[MACE-MPA-0 (machine-learned potential)] Ti2Si3C5 (space group P3m1), on the lattice of W2Si3C5 (remark: without LO-TO splitting): ω_max(Γ) = 714 cm⁻¹